DFT results

| Crystal | Symmetry | System | Method | Valence band maximum below the vacuum level [eV] |
|---|---|---|---|---|
| B$_{2}$PSb | R3m, no. 160 | (11$\bar{2}$0) surface, film 8.6 angstroms in thickness | LAK | 5.11 |
| KGeF$_{3}$ | P2$_{1}$/m, no. 11 | (100) surface, film 13.5 angstroms in thickness | r2SCAN | 5.37 |
| GaAgOS | P2$_{1}$/c, no. 14 | (001) surface, film 11.6 angstroms in thickness | HISS | 7.19 |
| Cd$_{5}$S$_{3}$SeTe | Imm2, no. 44 | (010) surface, film 6.4 angstroms in thickness | HSE06 | 5.68 |